At the r2SCAN meta-GGA level, VFe2 (space group I4/mmm, #139) shows a mass per unit volume of 7.33 g/cm^3, an energy relative to the most stable decomposition products of -27 meV/atom, a cohesive energy of 4.79 eV per atom and a density of states at the Fermi level of 0.41 per eV per atom.
At the HSE06 hybrid DFT level, potassium tetrachloropalladate(II) (K2PdCl4) (space group P4/mmm, #123) shows an E_form of -1.55 eV per atom. In the lab, it shows a formation enthalpy of -1083.6 kJ/mol (single crystal, 298 K).